Simulation summary

(110) BaN₃W surface (C2/m, #12), 14.9 Å slab | HSE06 | electron affinity (EA): 0.9 eV